Computed values

a single W adatom on W(110) under 1.5% of biaxial tension by r²SCAN+rVV10 (remark: not checked against measurements) → Ed (hopping, easiest direction) 0.988 eV